Simulation summary

formula & symmetry & functional & remark & result \\
\hline
La$_{4}$FeIn & Immm, #71 & r²SCAN & - & La 5d partial density of states at the Fermi level per eV per La atom 0.78; La 4f partial density of states at the Fermi level per eV per La atom 0.087; Fe 3d partial density of states at the Fermi level per eV per Fe atom 0.39; In 5s partial density of states at the Fermi level per eV per In atom 0.022; In 5p partial density of states at the Fermi level per eV per In atom 0.33 \\
PtAu$_{2}$In$_{6}$ & Immm, #71 & r²SCAN & - & spectral position of the reflectivity minimum 600 nm; dip reflectance 51 % \\
LaZnSn & P63/mmc & r²SCAN & - & CIELAB lightness L* 70; CIELAB a* 5; b* coordinate in CIELAB colour space -2; C* 6 \\
CoMn$_{3}$O$_{8}$ & R$\bar{3}$m, #166 & r2SCAN+U shifted to the HSE06 gap & - & ordinary-ray index of refraction at a wavelength of 589 nm 2.74; refractive index along the c axis at 589 nm 2.89 \\
Cs$_{3}$Er$_{2}$PuS$_{6}$ & C2/m, #12 & HSE06 & 4f levels left out & computed band-gap energy 2.26 eV \\
caesium hexafluorophosphate (CsPF$_{6}$) & R$\bar{3}$m, #166 & r²SCAN & - & mean Bader charge on cesium atoms 0.97 e; mean Bader charge on phosphorus atoms 4.00 e; mean Bader charge on fluorine atoms -0.83 e \\
TaVBr$_{6}$ & P$\bar{3}$1m, #162 & r2SCAN+U+rVV10 & - & density-of-states mass of conduction electrons 4.1 m₀; 300 K effective density of conduction-band states N$_{C}$ 2.1e+20 per cm³; energy distance to the next-lowest conduction band with the same spin orientation 0.00 eV; m$_{h}$* 1.2 m₀; DOS effective mass m*$_{DOS}$ (holes) 2.5 m₀; effective density of states at the valence band edge at 300 K 1e+20 per cm³ \\
Ba$_{3}$Sn$_{2}$As$_{4}$ & P2$_{1}$/c, #14 & r2SCAN+rVV10 & - & Bader volume averaged over Ba sites 29.2 Å³; Bader volume averaged over Sn sites 26.0 Å³; Bader volume averaged over As sites 38.9 Å³ \\
Y3TiFe8 & R3m & r²SCAN & - & Bader volume averaged over Y sites 14.8 Å³; Bader volume averaged over Ti sites 13.0 Å³; Bader volume averaged over Fe sites 16.6 Å³ \\
Sr3Pd2Ge4 & C2/m & r²SCAN & - & electric field gradient V$_{zz}$ at Pd -7.73 ×10²¹ V/m²; EFG asymmetry parameter η at the Pd site 0.72; Pd quadrupolar coupling magnitude 123 MHz; highest nuclear quadrupole resonance frequency of palladium 34.2 MHz \\
C$_{12}$H$_{7}$Br$_{2}$N & P2$_{1}$, #4 & r2SCAN+rVV10 shifted to the HSE06 gap & - & n$_{a}$(589 nm) 1.71; refractive index n along [010] at λ = 589 nm 2.01; refractive index along the c axis at 589 nm 2.36 \\
Gd$_{2}$Cr$_{2}$C$_{3}$ & C2/m, #12 & r²SCAN & - & nearest-neighbour bond length d(Cr–C) 1.88 Å; nearest-neighbour bond length d(Gd–C) 2.51 Å \\